{"compound": "CoCu3", "space_group": "#12", "system": "(010) slab, 7.4 Å film", "method": "GGA-PBEsol", "work function Φ [eV]": 4.47}
{"compound": "TaMn2S6", "space_group": "#12", "system": "2D sheet, 1 layer", "method": "r²SCAN", "work function Φ [eV]": 5.31}
{"compound": "Mg2Ir2Al", "space_group": "#71", "system": "(100) slab, 7.8 Å film", "method": "HSE", "work function Φ [eV]": 4.21}
{"compound": "TiNiZnIn", "space_group": "F-43m", "system": "(110) surface, 6.6 Å film", "method": "LDA", "work function Φ [eV]": 4.73}
{"compound": "Ga6Sn", "space_group": "#125", "system": "(101) slab, 9.4 Å film", "method": "GGA-PBEsol", "work function Φ [eV]": 4.25}
{"compound": "NbGe", "system": "(001) film, about 10 Å thick, with Ti for the outermost Nb", "method": "HSE", "work function Φ [eV]": 3.99}
{"compound": "Cs2TaBr6", "space_group": "#225", "system": "(110) slab, 15.1 Å film", "method": "SOGGA", "work function Φ [eV]": 3.73}
{"compound": "LaNiGe", "space_group": "#194", "system": "(11-20) slab, 8.2 Å film", "method": "HISS", "work function Φ [eV]": 3.75}
{"compound": "Ti2Mo2Ru", "space_group": "#139", "system": "(110) slab, 8.7 Å film", "method": "r²SCAN", "work function Φ [eV]": 4.47}
{"compound": "HfAuAg", "system": "slab model of the (110) surface, about 8 Å thick, with Hg for the outermost Ag", "method": "GGA-PBEsol", "work function Φ [eV]": 4.50}
{"compound": "Sr2Ga3", "space_group": "#63", "system": "(001) slab, 8.6 Å film", "method": "HSE", "work function Φ [eV]": 3.05}
{"compound": "TiNiAl2", "space_group": "#123", "system": "(110) slab, 6.0 Å film", "method": "LDA", "work function Φ [eV]": 4.54}
{"compound": "Bi2S2Se", "system": "I_Se in a sheet, 1 in 7", "method": "r²SCAN+D4", "work function Φ [eV]": 4.71}
{"compound": "Bi3Te4", "system": "I_Te (6-fold site) in a sheet, 6.25% I", "method": "vdW-DF-C09", "work function Φ [eV]": 4.45}
{"compound": "Mg3Y2Au4", "space_group": "#164", "system": "(10-10) slab, 8.2 Å film", "method": "r²SCAN", "work function Φ [eV]": 3.41}
{"compound": "B20 MnSi", "space_group": "P213", "system": "(001) surface, 4.5 Å film", "method": "GGA-PBEsol", "work function Φ [eV]": 4.46}
{"compound": "HfAuCuIn", "space_group": "#216", "system": "(110) slab, 9.2 Å film", "method": "optB88-vdW", "work function Φ [eV]": 4.79}
{"compound": "L12 Ni3Ge", "system": "(311) slab, 6.4 Å film", "method": "GGA-PBEsol", "work function Φ [eV]": 4.76}
{"compound": "RuAl8", "system": "slab model of the (100) surface, about 13 Å thick ({110} on the underlying cubic axes), with Ga for the outermost Al", "method": "LDA", "work function Φ [eV]": 4.40}
{"compound": "HfFePtAl", "space_group": "#216", "system": "(110) slab, 10.9 Å film", "method": "GGA-PBEsol", "remark": "doubtful", "work function Φ [eV]": 4.35}
{"compound": "Ca2Pd2Bi", "space_group": "#127", "system": "(100) slab, 7.8 Å film", "method": "rev-vdW-DF2", "work function Φ [eV]": 3.18}
{"compound": "Mg3Sc3Pd2Au", "system": "slab model of the (10-10) surface, about 12 Å thick (on the ordered crystal's own axes)", "method": "HSE", "work function Φ [eV]": 3.53}
{"compound": "ordered InAs0.4Sb0.6", "space_group": "#12", "system": "(100) slab, 11.9 Å film", "method": "r²SCAN", "work function Φ [eV]": 4.44}
{"compound": "Ti3Te4", "space_group": "C2/m", "system": "(110) surface, 3.6 Å film", "method": "LDA", "work function Φ [eV]": 4.45}